Calculated properties

r²SCAN+rVV10 run on substrate-free ZrO2 film 6 cation layers thick, cut parallel to the (001) plane of the tetragonal P42/nmc crystal, hkl in the 3.6 × 3.6 × 5.2 Å cell setting, 1 NH3/26 Å² adsorbed on each face (remark: not checked against measurements; the film left that phase as it relaxed, and what it became depends on the search) finished: half the slab's total excess 2D stress along the 5.08 Å lattice vector (tensile positive) = -0.15 N/m, half the slab's total excess 2D stress perpendicular to the 5.08 Å lattice vector (tensile positive) = -0.88 N/m, magnitude of the excess shear force per unit length per face along the 5.08 Å cell edge = 1.86 N/m